We ran r2SCAN on a (0001) slab of RuNi2Cu2 (R-3m) (10.2 Å film) and found that its mean density of states in a window of roughly ±0.2 eV centred on EF is 0.785 states/eV per atom.
When the (101) surface of TaPt (P4/mmm) (13.8 Å film) is calculated with PBEsol, the mean density of states in a window of roughly ±0.2 eV centred on EF is 0.665 states/eV per atom.